Calculated properties

crystal  case  theory  remark  result
polar o-phase (Pca21) ZrO2 (001) film with 6 layers of metal ions and vacuum on both sides  polar c axis, 1×2 supercell, 2 OH⁻ adsorbed on the positive surface and as many H⁺ on the negative, 2 La substituting for Zr and 1 O vacancy, all per 53 Å² cell, dopants in the central layers  PBEsol on r²SCAN+rVV10 geometries  not checked against measurements; the doped film is only metastable; includes a rearrangement of a face  La solution energy with hexagonal La2O3 as reactant and monoclinic ZrO2 as product -0.006 eV per La
a free-standing (-111) film of 6 cation layers cut from monoclinic (P21/c) Hf0.5Zr0.5O2  Hf and Zr in alternate planes, with 2 H2O taken up on each face, doped with 2 La for Hf and 1 O vacancy per 44 Å² cell, dopants in the outermost cation layer at the face with the higher vacuum level before doping  PBEsol on r²SCAN+rVV10 geometries  not checked against measurements; includes a lasting rearrangement of the host  La solution energy with hexagonal La2O3 as reactant and monoclinic HfO2 as product -0.211 eV per La
freestanding (101)-oriented tetragonal HfO2 (P42/nmc) thin film with a thickness of 6 cation layers  indexed on a 3.6 × 3.6 × 5.2 Å cell, with 2 H2O taken up on each face, doped with 1 La for Hf and 1 interstitial H per 45 Å² cell, dopants in the outermost cation layer at the face with the lower vacuum level before doping  LDA on r²SCAN+rVV10 geometries  not checked against measurements; includes the doped film's leaving its phase  dissolution energy of hexagonal La2O3 together with H2O (displaced host cations form monoclinic HfO2) -1.846 eV per La